Relaxed structures from a DFT study of the reaction NbH3Cp2* → NbH2Cp2* + H* on Si-terminated NbSi2(10-12) precovered with 4.9 I per nm²

They can include metastable forms and reference structures, such as a clean host or a free molecule. Learned potentials proposed many of the starting structures, and made any amorphous part.

A slab (I10Nb36Si80), relaxed in rev-vdW-DF2 with the first 60 atoms held:
126
Lattice="14.3393 0 0 -1.4309 14.2677 0 0 0 25" pbc="T T F"
Si 10.837 1.617 6
Si 6.56 2.243 6.037
Si -0.275 5.184 6
Si 9.787 5.81 6.037
Si 2.952 8.751 6
Si 13.014 9.377 6.037
Si 6.179 12.318 6
Si 1.902 12.944 6.037
Si 13.782 0.504 6.487
Si 2.67 4.071 6.487
Si 5.897 7.638 6.487
Si 9.124 11.205 6.487
Nb 8.364 0.541 6.881
Si 4.105 1.081 6.863
Nb 11.592 4.108 6.881
Si 7.332 4.648 6.863
Nb 0.479 7.675 6.881
Si 10.559 8.215 6.863
Nb 3.706 11.241 6.881
Si -0.553 11.782 6.863
Nb 0.284 2.986 7.313
Nb 3.511 6.553 7.313
Nb 6.738 10.12 7.313
Nb 9.965 13.687 7.313
Nb 1.702 0.082 7.744
Nb 4.929 3.648 7.744
Nb 8.156 7.215 7.744
Nb 11.384 10.782 7.744
Si 9.119 3.031 7.763
Si 12.346 6.598 7.763
Si 1.234 10.165 7.763
Si 4.461 13.732 7.763
Si 12.238 1.901 8.138
Si 1.126 5.468 8.138
Si 4.353 9.035 8.138
Si 7.58 12.602 8.138
Si 6.803 2.023 8.588
Si 2.526 2.649 8.626
Si 10.03 5.59 8.588
Si 5.753 6.216 8.626
Si 13.257 9.157 8.588
Si 8.981 9.783 8.626
Si 2.145 12.724 8.588
Si 12.208 13.35 8.626
Si 9.748 0.911 9.076
Si 12.975 4.478 9.076
Si 1.863 8.045 9.076
Si 5.09 11.611 9.076
Nb 4.331 0.947 9.47
Si 0.071 1.487 9.451
Nb 7.558 4.514 9.47
Si 3.298 5.054 9.451
Nb 10.785 8.081 9.47
Si 6.525 8.621 9.451
Nb -0.327 11.648 9.47
Si 9.753 12.188 9.451
Nb 10.589 3.393 9.901
Nb -0.523 6.959 9.901
Nb 2.704 10.526 9.901
Nb 5.931 14.093 9.901
Nb 12.013 0.502 10.287
Si 5.098 3.434 10.322
Nb 0.897 4.062 10.282
Si 8.324 7.001 10.323
Nb 4.127 7.633 10.284
Si 11.549 10.572 10.325
Nb 7.359 11.207 10.284
Si 0.437 14.138 10.323
Si 8.226 2.298 10.703
Si 11.45 5.863 10.706
Si 0.342 9.426 10.71
Si 3.569 12.995 10.706
Si 12.837 3.067 11.146
Si 1.718 6.621 11.128
Si 4.947 10.185 11.121
Si 8.182 13.773 11.146
Si 2.688 2.409 11.237
Si 5.909 5.973 11.237
Si 9.139 9.54 11.234
Si 12.37 13.111 11.238
Si 5.74 1.311 11.738
Si 8.968 4.871 11.743
Si 12.181 8.445 11.739
Si 1.068 12.019 11.736
Nb 0.275 1.388 11.991
Nb 3.503 4.948 11.999
Nb 6.731 8.515 11.998
Nb 9.956 12.089 11.991
Si 10.473 1.858 12.17
Si 13.708 5.428 12.177
Si 2.611 8.999 12.192
Si 5.832 12.566 12.181
Nb 3.352 0.208 12.436
Nb 6.581 3.771 12.434
Nb 9.803 7.337 12.438
Nb 13.028 10.908 12.442
Nb 8.008 0.817 12.838
Nb 11.234 4.376 12.841
Si 12.273 0.368 12.909
Si 1.131 3.878 12.91
Si 4.39 7.462 12.915
Nb 0.098 7.962 12.867
Si 7.646 11.082 12.906
Nb 3.327 11.538 12.863
Si 4.231 2.748 13.099
Si 7.447 6.309 13.1
Si 10.658 9.891 13.111
Si -0.443 13.465 13.111
Si 8.913 3.117 13.511
Si 1.999 6.386 13.532
Si 12.128 6.674 13.511
Si 5.319 10.066 13.523
Si 1.02 10.257 13.51
Si 4.257 13.836 13.511
Si 13.195 2.846 13.735
Si 8.602 13.625 13.733
I 3.168 1.521 15.115
I 6.378 5.065 15.133
I 9.564 8.646 15.121
I 12.82 12.232 15.107
I 6.942 0.472 15.561
I 10.159 4.019 15.56
I 13.331 7.626 15.585
I 2.238 11.204 15.586
I 13.659 2.246 16.176
I 9.011 12.974 16.169
